PtMnBiO5 [Pbam, No. 55], temperature: 300 by Boltzmann equation in r2SCAN (remark: without scattering by spins) -> Tr(κL)/3 at 300 K from DFT (r2SCAN) and the Boltzmann transport equation 3.88 W/m·K, lowest directional κL at 300 K (r2SCAN, phonon BTE) 3.15 W/m·K, ratio of largest to smallest principal lattice thermal conductivity at 300 K from the phonon Boltzmann equation at the r²SCAN level 1.48
CdTe2 [Pa-3, No. 205], temperature: 600, bands: hse06, doping: 19 by Boltzmann transport at a constant relaxation time (r2SCAN's bands fitted to HSE06's, with spin-orbit coupling) -> Seebeck coefficient at 600 K and a hole concentration of 10¹⁹ cm⁻³ in the constant relaxation time approximation 391 μV K⁻¹, hole conductivity effective mass at 600 K and a carrier concentration of 10¹⁹ cm⁻³ 0.41 m_e, hole Fermi-surface complexity factor (carrier density 10¹⁹ cm⁻³, T = 600 K) 4.1, power factor S²σ at optimal hole doping at 600 K for a relaxation time of 10 fs 30.5 μW/(cm K²), p-type PF_max (best axis, 600 K, τ = 10 fs) 30.5 μW/(cm K²), thermoelectric power factor (PF) anisotropy ratio, best/worst axis, with hole doping optimised for the best axis (T = 600 K) 1.0
WV2O8 [Pmmn, No. 59] by r2SCAN+U -> modulus of elasticity in shear 53 GPa, elastic modulus (E) 135 GPa
NiK2F5 [Pnma, No. 62] by r2SCAN+U -> mass per unit volume 3.43 g/cm^3, formation energy with respect to competing phases 11 meV/atom
LaNa3N [P4/nmm, No. 129] by r²SCAN -> modulus of elasticity in shear 12 GPa, elastic modulus (E) 29 GPa
beta-V2Cu2O7 by r2SCAN+U -> modulus of elasticity in shear 30 GPa, elastic modulus (E) 81 GPa
NbBi3O7 [P21, No. 4] by HSE -> average volume per atom 15.1 Å³ per atom
Te3Se [P3121, No. 152] by r2SCAN+rVV10 -> mass per unit volume 5.87 g/cm^3, formation energy with respect to competing phases 24 meV/atom, E_coh per atom 2.54 eV atom⁻¹
Rh2TiHfLi2GeSi [R3m, No. 160] by r2SCANh -> calculated bandgap 2.00 eV
Nb6Ta2B (001) [Cmcm, No. 63] by r²SCAN -> surface formation energy 2.60 J m-2
Ca3SnS4 [Pm-3m], (100) surface by r²SCAN -> surface formation energy 0.42 J m-2
Be2VTi5B10 [Amm2, No. 38], spin-orbit: if heavy by r²SCAN -> r2SCAN resistivity of a square wire of width 8 nm at 300 K, including any spin-orbit correction 30.6 micro-ohm cm
YTa3S6 [P6322] by r2SCAN+rVV10 -> mass per unit volume 6.92 g/cm^3, formation energy with respect to competing phases -60 meV/atom, E_coh per atom 6.38 eV atom⁻¹
ScCuPbTe3 [Cmcm, No. 63] by HSE -> calculated min. direct gap 1.25 eV
YTe2 [P-3m1] by r2SCAN+D4 -> average volume per atom 35.1 Å³ per atom
KGa(PO4)F [Pna21] by Boltzmann equation in r2SCAN -> relative coherence contribution to the lattice thermal conductivity at 300 K (BTE, r2SCAN) 33.33 %, r2SCAN Boltzmann-equation mean phonon linewidth relative to frequency at 300 K 2.50 %, isotropic average of the lattice thermal conductivity at 300 K at the r2SCAN level 1.8 W/m·K
Nb5C4N [P-3m1, No. 164] by r²SCAN -> bulk modulus K 313 GPa
Sn2Cu3Sb (21-30) [P63/mmc, No. 194] by r2SCAN+rVV10 -> workfunction 4.42 eV
Sr2ZrTi(BO3)4 [R-3] by HSE06, on the structure from r2SCAN, of the electrons alone, at long wavelengths -> HSE06 birefringence 0.163, n_HSE06 1.808
CuMg(SO4)2 [P21/c] by r2SCAN+U -> formation enthalpy -1.79 eV atom⁻¹
SnCu4Mn [F-43m, No. 216] by r2SCAN, at 300 K with vibrations -> mean atomic volume at T = 300 K (r²SCAN, lattice vibrations included) 14.07 Å³ per atom
V3Ti2CsO12 [R-3c, No. 167] by r2SCAN+U -> formation enthalpy -2.69 eV atom⁻¹
CuPt-ordered GaAs0.5P0.5 by r2SCAN+rVV10 -> bulk modulus K 82 GPa
Ga12Zn5O2N14 [Pm, No. 6] by r²SCAN -> r2SCAN-BTE phonon thermal conductivity at 300 K, maximised over all directions 53.79 W/m·K
ZnSi4C4 [P-3m1, No. 164] by r²SCAN -> bulk modulus K 187 GPa
beta″-Al3Mg by r²SCAN -> mass per unit volume 2.53 g/cm^3, formation energy with respect to competing phases 18 meV/atom, E_coh per atom 3.11 eV atom⁻¹, total DOS at the Fermi energy 0.33 per eV per atom
LiGa3SnP4 [P63mc] by r2SCAN+rVV10 -> average volume per atom 21.3 Å³ per atom
Ga2MgGeN4 [Pmn21, No. 31] by DD-r2SCANH with spin-orbit coupling -> smallest vertical gap relative to the band gap Eg, both from DD-r2SCANH 0.00 eV
SnHf3N [Cmcm, No. 63] by r²SCAN -> bulk modulus K 155 GPa
TaLiO2 [R-3m, No. 166] by r2SCAN+rVV10 -> average volume per atom 9.3 Å³ per atom
K2Mg3Te4 [P1] by r2SCAN+rVV10 -> magnetization M 0.00 μB/atom
PbIn2Li [P4/mmm, No. 123] by r²SCAN -> average volume per atom 24.6 Å³ per atom